{"formula": "bare a-HfO2", "case": "reaction Ru(PhEt)(Et-chd) → Ru(PhEt)* + Et-chd (Ru(PhEt)(Et-chd) = (1-ethyl-1,4-cyclohexadiene)(ethylbenzene)ruthenium), A = 1.19 nm², P = 10 Pa", "xc": "transition-state theory on optB88-vdW//r²SCAN+rVV10", "remark": "r2SCAN+rVV10 missed its lab check on sticking probabilities; a lower path may exist; crowded by its periodic images; one patch of a glass that a learned potential made", "Arrhenius activation energy of the reaction from the adsorbed state (250 °C) [eV]": 1.45, "log10 of the rate constant of the reaction from the adsorbed state in s⁻¹ (250 °C)": 1.2, "log10 of the reverse rate constant in s⁻¹ (250 °C)": 0.6, "log10 of the reaction probability per collision (250 °C)": -1.9}
{"formula": "methylated amorphous SiO2 as a model for SiOCH, with 2.8 Si–CH3 nm⁻² and 1.4 OH nm⁻²", "case": "reaction O-H* + NiCp2 → O-Ni(C5H5)* + CpH (NiCp2 = bis(cyclopentadienyl)nickel), A = 1.45 nm², P = 10 Pa", "xc": "transition-state theory on rev-vdW-DF2//r²SCAN+rVV10", "remark": "this method missed its lab check on sticking probabilities; one patch of a glass that a learned potential made; the slab may have a lower form", "Arrhenius activation energy of the reaction from the adsorbed state (250 °C) [eV]": 0.75, "log10 of the rate constant of the reaction from the adsorbed state in s⁻¹ (250 °C)": 4.7, "log10 of the reaction probability per collision (250 °C)": -7.6}
{"formula": "clean TiN (100) facet", "case": "reaction Mo(CO)6 → Mo(CO)5* + CO* at a full inhibitor layer of pyridine (bound by pyridine → C5H4N* + ½ H2; 4.5 per nm²), less one molecule per cell,, A = 1.78 nm², P = 10 Pa", "xc": "transition-state theory on optB88-vdW//r²SCAN+rVV10", "remark": "not checked against measurements; its electronic state is in doubt; with estimated vibrations", "Arrhenius activation energy of the reaction from the adsorbed state (250 °C) [eV]": 1.10, "log10 of the rate constant of the reaction from the adsorbed state in s⁻¹ (250 °C)": 0.0, "log10 of the forward rate per site in s⁻¹, ignoring the reverse reaction (250 °C)": -7.0}